- monoclinic HfO<sub>2</sub>, pair made of a substitutional yttrium impurity at the hafnium site and a substitutional sulfur impurity at the oxygen site: r²SCAN (remark: the host may rearrange around S_O–Y_Hf(+5); S_O–Y_Hf(+5) may not be converged; the host may rearrange around S_O(+6); S_O(+6) may not be converged; a level of S_O–Y_Hf may be missing) pair binding energy (positive if bound) for (S<sub>O</sub>–Y<sub>Hf</sub>)<sup>5+</sup> formed from S<sub>O</sub><sup>6+</sup> + Y<sub>Hf</sub><sup>-</sup> 1.70 eV
- LiTlS [P4/nmm], Ni on Li's site: HSE06 (+/0) charge transition level above the VBM 1.22 eV, (+/0) charge transition level below the CBM 0.29 eV